Computed values

amorphous SiO₂ with 4.1 F atoms/nm², surface O atom (bonded to Si, and to C of the adsorbate; 0.9 Å below the adsorbate-free surface's top heavy atom) beside reacted acetone (inserted into a surface Si-O bond), θ = 0.69 nm⁻²
functional: HSE06 ΔSCF on r2SCAN+rVV10 geometries
remark: its lab check passed, but had no case like this; one small patch, and a learned potential made the glass; the surface is metastable, as it has a lower form; other products may be lower
O 1s binding energy (referenced to the vacuum level of the adsorbate-free surface, calibrated to one measured line): 538.35 eV
O 1s core-level shift with respect to the substrate line: -0.45 eV

Cu (Fm-3m), interstitial H, 108-site supercell
functional: DFT (r2SCAN)
partial charge on hydrogen from Bader analysis: -0.28 e
shortest H-Cu interatomic distance: 1.83 angstrom
number of nearest neighbors of the H atom: 6
relaxation volume: 2.7 Å³
mean diagonal elastic dipole component (P_11 + P_22 + P_33)/3: 2.7 eV

amorphous In-Ga-Zn oxide (In:Ga:Zn = 2:3:1), O atom (bonded to 2 Ga and 1 Zn; 3.37 Å from the defect) at an O vacancy holding one H (charge -1; as H on metal; the missing O was bonded to 1 In and 2 Ga; nearest metals Ga at 2.0 Å, In at 2.1 Å, Ga at 2.2 Å, Ga at 2.6 Å and Ga at 3.4 Å)
functional: DFT (r2SCAN)
remark: such values missed their lab check; a learned potential made the glass; it may ionize in a larger cell; metals trap two of the electrons, and in HSE06 such forms are almost never as stable as charge +1
¹⁷O C_Q: 4.19 MHz
η_Q: 0.56

monoclinic ZrO2 (P21/c), Ga on Zr's site next to a vacancy of O, charge -1, on the O site with 3 Zr at 2.05 to 2.16 Å, atom: Zr with 6 O at 2.00 to 2.26 Å, 2.2 Å from the defect
functional: PBEsol ΔSCF on r2SCAN geometries
remark: such values missed their lab check, which had only other elements
Zr 3d core-electron binding energy shift (ΔCEBE) relative to the pristine lattice: -0.41 eV

amorphous oxide with a metal composition of In:Ga:Zn = 1:3:2, 24 Zn atoms, quenched sample no. 3, free of defects
functional: HSE06 on r2SCAN geometries
remark: such values missed their lab check; a learned potential made the glass
average absolute nuclear quadrupole coupling constant C_Q of ⁶⁷Zn across all sites: 22.8 MHz
mean absolute ⁶⁷Zn quadrupolar coupling constant C_Q over the 15 sites coordinated by 4 O atoms: 21.8 MHz
mean absolute ⁶⁷Zn quadrupolar coupling constant C_Q over the 7 sites coordinated by 5 O atoms: 17.5 MHz

surface reaction H₂(ads) + Cl(ads) → HCl(ads) + H(ads) on Si-terminated PtSi(011) (b < a < c setting)
functional: harmonic transition-state theory on optB88-vdW//rev-vdW-DF2
remark: the same calculation in rev-vdW-DF2 missed its lab check on barriers
log10(k_f/s⁻¹) at 200 °C, per site at unit coverages: -2.7
log10(k_f/s⁻¹) at 300 °C, per site at unit coverages: -0.6
log10(k_f/s⁻¹) at 400 °C, per site at unit coverages: 0.9
lg(k_rev/s⁻¹) at 300 °C, site-normalised, unit coverages: 7.8

extra O atom at an interstitial site near the amorphous Al₂O₃/amorphous InGa₃Zn₂O₈ interface, 0.9 Å into the amorphous InGa3Zn2O8 from interface 2, bonded to 1 Al + 1 Ga + 1 O at charge +2, bonded to 1 Ga + 1 In + 1 Zn at charge -2
functional: HISS
remark: one site in one model; shallow levels aren't counted; includes a wider rearrangement of the stack; the defect moves or rebonds away from this site; its depth differs with its charge
preferred charge state for a Fermi level at the valence band top of amorphous InGa₃Zn₂O₈: 2 e
stable defect charge for the Fermi level at the bottom of the conduction band of amorphous InGa₃Zn₂O₈: -2 e

CoSi₂(111) without adsorbates, its outer trilayer consisting of one Co plane between two Si planes, surface Co atom (bonded to 6 Si, and to Cl and Ta of the adsorbate; 0.5 Å below the adsorbate-free surface's top heavy atom) beside reacted TaCl5 (split into Cl3Ta (on Co and Si), Cl (on Si) and Cl (on Co and Si)), θ = 0.91 nm⁻²
functional: r2SCAN on r2SCAN+rVV10 geometries
remark: other products may be lower
Bader effective charge of cobalt in the ground state: -0.64 e
Bader atomic charge q(Co) in the core-hole final state, hole charge counted: -0.43 e

the reaction CH3N(C)CHCN(CH2)CH3* + O* → CH3N(C)CHCN(CH)CH3* + OH* on Co(0001)
functional: harmonic transition-state theory on r2SCAN+rVV10//rev-vdW-DF2
remark: the same calculation in rev-vdW-DF2 missed its lab check on barriers
lg(k_rev/s⁻¹) at 300 °C, site-normalised, unit coverages: 5.0

dissociative electron ionisation of an isolated TiF(OH)₃ molecule into Ti(OH)₃⁺, atomic fluorine and 2 outgoing electrons
functional: B2GP-PLYP-D3(BJ)//ωB97X-D3(BJ)
remark: not checked against measurements
thermochemical threshold E_th(0 K): 13.08 eV

reaction Cu(acac)2* → Cu(acac)* + acac* on Al-terminated θ-CuAl2(001) precovered with 1.1 acac per nm², 1.83 nm² cell, acac: acetylacetonate
functional: RPBE//rev-vdW-DF2
remark: the barrier may be far too high, as the path may not begin at the reactant's lowest pose; the surface itself rearranges; the clean surface's value is doubtful; it binds differently on the clean surface
transition-state energy relative to that on the clean surface, both referenced to the gas phase: 0.95 eV

baddeleyite-type HfO₂, Na on the Hf site, charge-state-specific ground-state geometry
functional: DD-r2SCAN
remark: not checked against measurements
minimum eigenvalue of the elastic dipole tensor P(q = -3), electron chemical potential at the VBM (positive for a defect that expands the host): 6.6 eV
middle principal elastic dipole moment at charge -3, Fermi level at VBM (sign convention: positive expands the crystal): 8.2 eV
P_1 in the -3 charge state for E_F = E_v (elastic dipole principal values ordered P_1 ≥ P_2 ≥ P_3, positive for dilatation of the crystal): 21.3 eV

cubic diamond (C), substitutional Al impurity, in the q = -1 charge state
functional: DFT (PBEsol)
isotropic on-site force constant of Al: 41.6 eV/Å²

surface decomposition of CCN* to C2* + N* on the Al termination of RuAl(100)
functional: rev-vdW-DF2
remark: this method missed its lab check; a much lower path may exist
E_a from the adsorbed reactant: 2.38 eV

TaN (P-62m), Cl migration by the interstitial mechanism, at rest Cl takes a site of N and pushes that atom out, in the slowest direction, nearly isotropic
functional: PBEsol + harmonic transition-state theory on rescaled r2SCAN geometries and vibrations
remark: not checked against measurements; the small cell strains the interstitial, raising its energy; the small cell strains the saddle, raising its energy; one saddle of the network is mostly a move of host atoms, with an assumed prefactor; a lower path may have been missed; most of the impurity would be trapped at vacancies, so a measured diffusivity would be lower
log10 of the diffusion coefficient in m²/s at 100 °C: -60.5
log10 of the diffusion coefficient in m²/s at 400 °C: -36.3
log10 of the diffusion coefficient in m²/s at 800 °C: -25.1
Arrhenius activation energy E_a of diffusion at 400 °C: 4.01 eV
log10 D_0 (D_0 in m²/s, T = 400 °C): -6.3

C dangling bond (backed by three C, a C on a Si site of the top layer) with added H near the interface of SiO2 on the polar faces of 4H-SiC (model 4), distance from interface 1 1.1 Å, within 4H-SiC, (0001) Si-face in contact with SiO₂
functional: DFT (r2SCAN)
remark: one site in one model; a lower structure may be missing; the same calculation in HSE06 missed its lab check
ΔE_pass (molecular H₂ reference, E_F at 4H-SiC midgap, negative if exothermic): -1.72 eV

gas-phase ligand exchange Mo(CH2CHCH2)Cp(CO)2 + AlH3 → MoH(CH2CHCH2)(CO)2 + AlH2Cp
functional: transition-state theory with Eckart tunneling on ωB97M-V//ωB97X-D3(BJ)
remark: not checked against measurements; in ωB97M-V at 300 °C it's limited by the products' separation, so only an upper bound
decadic logarithm of the fraction of reactive collisions in the infinite-pressure limit at 100 °C: -25.7
decadic logarithm of the fraction of reactive collisions in the infinite-pressure limit at 200 °C: -19.6
decadic logarithm of the fraction of reactive collisions in the infinite-pressure limit at 300 °C: -15.6
decadic logarithm of the fraction of reactive collisions in the infinite-pressure limit at 400 °C: -12.8

hydroxylated tetragonal SrTiO3(001), SrO-ended, with 3.3 OH that bridge two Sr and 3.3 lattice OH per nm², etch step *Sr + *OH + HF(g) + NH3(g) → *Sr-F + H2O(g) + NH3(g) (HF turning OH into H2O, with NH3 as the proton's relay, with its F going to Sr), 1.21 nm² cell
functional: RPBE//r2SCAN+rVV10
remark: not checked against measurements; a barrierless path may exist; a higher saddle may lie on the way; the saddle covers only a later part of the step; the saddle covers only part of the step; the saddle may be that of another motion; the surface is metastable, as it has a lower form
backward barrier from the adsorbed product state: 0.41 eV

bixbyite In2O3 (Ia-3), Sc on In's site, C2-symmetric In site, neutral, 1e20 defects/cm³
functional: r2SCAN + T-matrix and Boltzmann transport
remark: this method missed its lab check
relative reduction in κ_ph (300 K): 3.2 %
defect contribution to the thermal resistivity at room temperature: 2.5 m K/kW

N₂H₄* + F* → NH₂NH* + HF* on the Mo/N-terminated β-Mo₂N(001) surface
functional: harmonic transition-state theory on optB88-vdW//rev-vdW-DF2
remark: the same calculation in rev-vdW-DF2 missed its lab check on barriers; a lower minimum lies just before the saddle
log10(k_f/s⁻¹) at 200 °C, per site at unit coverages: 2.2
log10(k_f/s⁻¹) at 300 °C, per site at unit coverages: 4.1
log10(k_f/s⁻¹) at 400 °C, per site at unit coverages: 5.5

tetragonal HfO₂ in P42/nmc with Si on 6.25% of cation sites, dopants filling adjacent cation planes in sequence, normal to b of the polar phase, no external stress, supercell composition Hf₃₀Si₂O₆₄
functional: r2SCAN+rVV10
remark: not checked against measurements
mean high-frequency relative permittivity: 4.68

homogeneous gas reaction in which W(CO)₅ oxidatively adds N₂H₄ to afford W(NH₂)₂(CO)₅
functional: r2SCAN-D4//ωB97X-D3(BJ)
remark: the same calculation in ωB97M-V missed its lab check on transition metals' reaction enthalpies; a species has a lower, rearranged form
heat of reaction ΔH at 298 K: -112.5 kJ/mol

aqueous cleavage of the Si-O bond of Si(OH)3-OPO(OH)2 (a cluster model of phosphosilicate glass) by HF with H3O⁺, microsolvated by 3 additional H2O, c(preassociated etchant) = 1 mol/L, associative path
functional: r2SCAN-D4/SMD//B3LYP-D4
remark: this method missed its lab check
maximum Gibbs energy rise from the reactants or any minimum to a later transition state at 25 °C: 29.8 kJ/mol
log10 of the pseudo-first-order Eyring rate constant per bond in s⁻¹ at 25 °C and 1 mol/L preassociated etchant: 7.6

C₂H₄* → CH₂CH* + H* on the Mo/Si-terminated (110) surface of tetragonal MoSi₂
functional: RPBE//rev-vdW-DF2
remark: not checked against measurements
reaction energy at infinite separation of the adsorbed species: 0.15 eV

amorphous MoO3 with 4.1 OH per nm² (a model of molybdenum's native oxide), reaction [C4H9S]* + MoO2Cl2 → Cl* + [C4H9S]MoO2Cl at a full inhibitor layer of butanethiol (bound by BuSH + OH* → C4H9S* + H2O; 4.1 per nm²), 1.46 nm² cell
functional: r2SCAN+rVV10
remark: not checked against measurements; one patch of a glass that a learned potential made
reaction energy including product desorption, relative to the separated reactants: 1.51 eV

amorphous AlF₃ (a-AlF₃), reaction Al* + 3 F* + 2 Sn(acac)2(g) → Al vacancy + AlF(acac)2(g) + 2 SnF(acac)(g) at a top Al atom (originally bonded to 5 F), 1.39 nm² slab cell
functional: r2SCAN+rVV10
remark: this method missed its lab check on which materials etch; one site of one small amorphous model
ΔE_overall per atom removed: 2.82 eV

an isolated pair of neutral H and W atoms, lowest electronic state found, head-on collision, by centre-of-mass energy
functional: scalar-relativistic Hartree-Fock
remark: not checked against measurements; lacks spin-orbit coupling, which matters here
distance of closest approach r_0 at E = 1 eV: 1.278 angstrom
distance of closest approach r_0 at E = 3 eV: 1.179 angstrom
distance of closest approach r_0 at E = 10 eV: 0.993 angstrom
distance of closest approach r_0 at E = 30 eV: 0.776 angstrom
distance of closest approach r_0 at E = 100 eV: 0.547 angstrom

amorphous oxide with a metal composition of In:Ga:Zn = 2:1:1, Ga atom (bonded to 4 O; 2.76 Å from the defect) at an O vacancy holding two H (charge 0; as two H on metals; the missing O was bonded to 1 In, 1 Ga and 1 Zn; nearest metals Zn at 1.5 Å, Ga at 2.0 Å, In at 2.2 Å, Ga at 2.8 Å and Zn at 3.7 Å)
functional: DFT (r2SCAN)
remark: such values missed their lab check; a learned potential made the glass
⁷¹Ga quadrupolar coupling constant C_Q: 22.5 MHz
η_Q: 0.70

gas-phase reaction Pt(dmap)2 + H2O → Pt(OH)(dmap) + Hdmap, dmap: 1-dimethylamino-2-propoxo
functional: PBE0-D3(BJ)
remark: not checked against measurements
heat of reaction at 298 K (ΔH, negative if exothermic): 178.8 kJ/mol
reaction entropy ΔS_r (298 K, 1 bar): 77 J/(mol K)

gaseous SnF4(NMe3), name: tetrafluoro(trimethylamine)tin
functional: ωB97X-D3(BJ)
shortest center-to-ligand Sn-F distance: 1.901 angstrom
maximum centre-to-ligand Sn–F distance: 1.917 angstrom
tin–nitrogen distance: 2.243 angstrom
minimum bond angle θ(F–Sn–F): 96 deg
θ_max(F–Sn–F): 119 deg
smallest ∠(F–Sn–N): 84 deg

reaction Co(Cp)* → Co(cyclo[CCHCHCHCH])* + H* on Al/Co-terminated CoAl(110)
functional: harmonic transition-state theory on RPBE//rev-vdW-DF2
remark: may include the slab's own magnetism
log₁₀ of the forward rate constant k_f (s⁻¹) at 200 °C: -0.8
log₁₀ of the forward rate constant k_f (s⁻¹) at 300 °C: 1.4
log₁₀ of the forward rate constant k_f (s⁻¹) at 400 °C: 3.0
lg(k_rev/s⁻¹) at 300 °C, site-normalised, unit coverages: 6.6

the gas-phase ion-pair formation e⁻ + BMe2(NSi2H6) → BMe(NSi2H6)⁺ + CH3⁻ + e⁻
functional: ωB97M-V//ωB97X-D3(BJ)
remark: not checked against measurements
thermochemical threshold E_th(0 K): 9.68 eV